Calculated properties

Crystal  System  Method  E_vac − E_CBM [eV]
boron monoselenide  two-dimensional (2D) nanosheet, two layers, turned 180°, Se over Se  LDA  3.3
PbAt2  sheet, two layers, turned 180°, At over At  rVV10  4.1